MgAl$_{2}$O$_{4}$ spinel, vanadium-on-Mg substitution, with the pure elements as reservoirs by r²SCAN with HSE06 band edges (remark: not checked against measurements) => formation energy with the Fermi level at midgap 1.49 eV, defect charge state q (E$_{F}$ at midgap) 1 e